DFT results

Crystal; Space group; Case; Theory; Remark; Result; experiment
V₂Mo₂C₃(2 0 1) surface; C2/m, #12; -; r²SCAN; -; E_surf 2.31 J m⁻²; -
KLiTlGaF₆; F-43m, #216; -; r²SCAN; -; ion-clamped dielectric constant (r²SCAN) 2.58; -
LaZr₃N₅; Cmcm, #63; carriers: electrons; HSE; -; smallest HSE06 direct gap between the first and second conduction bands near the band edge (up to 5 eV) 0.39 eV; -
Ca₃Pb₃Bi₆Te₁₆; R-3m, #166; Ag interstitial; r2SCAN+rVV10; -; "interstitial silver binding energy 0.54 eV; relaxation volume of one Ag interstitial 22.7 Å³; change in the cell's net magnetic moment due to a single silver interstitial 0.00 μ_B"; -
strontium iodide (SrI₂); P4₂/mnm, #136; -; HSE; -; E_form -1.88 eV/atom; SrI2 (Pbca): formation enthalpy = -561.49 kJ/mol (single crystal, 298.15 K, solution calorimetry)
Ba₄Sb₂O; P4/nmm, #129; -; r²SCAN; -; E_form -1.71 eV/atom; -
K₂AcF₅; Cmcm, #63; -; r²SCAN; -; E_form -3.67 eV/atom; -
Rb₂Si₄O₉(10-10) surface; P6₃/m, #176; -; r2SCAN+rVV10; -; "semilocal IP 6.17 eV; electron affinity (semilocal DFT) 0.57 eV"; -
BaFe8CoSi4; I4/mcm; -; r²SCAN; -; "surface energy of the most stable facet and termination 0.83 J m⁻²; work function of the most stable termination of the lowest-energy surface 2.02 eV"; -
Mg₃Co₂O₆; C2/m, #12; -; r2SCAN+U; -; V/N 9.2 Å³ per atom; -
SnAs₂O₆; P-31m, #162; -; r²SCAN; -; V/N 12.4 Å³ per atom; -
Sc4InN5; R-3m; -; r²SCAN; -; V/N 11.6 Å³ per atom; -
ferric arsenate (FeAsO₄); P-1, #2; -; r2SCAN+U; -; net magnetization 0.00 Bohr magnetons per atom; -
ThNbGe; P4/nmm, #129; -; r²SCAN; -; computed band-gap energy 0.00 eV; -
La3GeN; Cmcm; -; r2SCAN+rVV10; -; "site magnetic moment (max.) 0.11 μ_B; volume magnetization μ0M 0.00 T; modulus of the electron spin polarization P(EF) 0.00 %; ferromagnetic stabilization energy relative to the lowest competing magnetic order -25 meV per magnetic atom"; -
Ho2Mn2O7; P21; -; r2SCAN+U; 4f levels left out; computed band-gap energy 0.88 eV; -
calcite-type zinc carbonate; -; -; DD-RSH-CAM with spin-orbit coupling; -; computed minimum direct energy gap less the fundamental gap with the dielectric-dependent range-separated hybrid DD-RSH-CAM 0.85 eV; -
Zr₂TaAlC₂; P6₃/mmc, #194; -; r²SCAN; -; bulk modulus 169 GPa; -
NiSnSi2O6; C2/c; -; r2SCAN+U; -; E_form -2.34 eV/atom; -
Lu₇AgGe₄O₂₀; P1, #1; -; HSE; -; computed electronic band gap Eg with SOC included 1.90 eV; -
YHf2Au7; P4/mmm; -; r²SCAN; -; "calculated density 15.92 g/cm³; energy relative to competing phases 58 meV atom⁻¹; cohesive energy 4.68 eV/atom; DOS at EF 0.31 per eV per atom"; -
Cu₂WTe₄; I-43m, #217; -; r²SCAN; -; V/N 38.1 Å³ per atom; -
LuY₄Co₄Al₃; Pmc2₁, #26; neutral Y-site vacancy, Y-rich; r²SCAN; -; formation enthalpy 0.79 eV; -
Sc2ZrWOs4; P4/mmm; (100) surface; r²SCAN; -; E_surf 2.68 J m⁻²; -
SbAsO₄; P2₁/m, #11; -; HSE; -; "computed electronic band gap Eg with SOC included 4.74 eV; energy relative to competing phases -1 meV atom⁻¹"; -
Y₃Pd₂₀Si₆; Fm-3m, #225; -; r²SCAN; -; "modulus of elasticity in shear 49 GPa; modulus of elasticity in tension 133 GPa"; -
Pb2CdS3; Pnma; -; DD-r2SCANH with spin-orbit coupling; -; minimum direct energy gap less the fundamental gap with the dielectric-dependent hybrid DD-r²SCANH 0.00 eV; -
Th₂TiO₆; C2/c, #15; -; r²SCAN; -; net magnetization 0.00 Bohr magnetons per atom; -
Sr7EuMg8O16; Pm; -; r²SCAN; -; E_form -2.88 eV/atom; -
Ba2AcSF5; P4/nmm; -; SCAN; -; V/N 19.9 Å³ per atom; -
LiSrCdAsS; P-3m1; neutral S vacancy, S-rich; r2SCAN+rVV10; -; formation enthalpy 5.21 eV; -
Rb₆BaBi₄Zr₄O₁₈; P2/m, #10; -; r²SCAN; -; "modulus of elasticity in shear 28 GPa; modulus of elasticity in tension 70 GPa"; -